Computed values

diamond cubic silicon [Fd$\bar{3}$m], (Sb$_{Si}$–Si$_{i}$) defect complex, charge 0, spin 1/2, about Cs symmetry, nucleus: Si with 4 Si at 2.35 to 2.41 Å, 3.21 Å from the atom with the most spin, mean of 2 alike by DD-PBE0 on HSE06 geometries -> net spin on the atom (in its Voronoi cell) 0.027 electrons